At the DD-RSH-CAM level, C on the N site in c-BN (remark: a charge may not be stable; a lower state may be missing; this method missed its lab check on levels) shows a luminescence band width at 300 K for capture of an electron by the defect with charge 0 of 0.77 eV. According to HSE, Mo at an interstitial site in LiNbO3-type LiO$_3$Ta (remark: a lower state may be missing; the guest may have taken a host atom's site; this method missed its lab check on levels) has a luminescence band width at 300 K for capture of an electron by the defect with charge +5 of 0.74 eV. At the HSE level, Y on the Si site in zinc blende Ge$_{0.5}$Si$_{0.5}$ (remark: not converged with the cell's size; a charge may not be stable; not checked against measurements) shows a luminescence band width at 300 K for capture of an electron by the defect with charge 0 of 0.30 eV. At the HSE level, Ba on the Mg site in MgO (#225) shows a luminescence band width at 300 K for capture of an electron by the defect with charge +1 of 0.71 eV.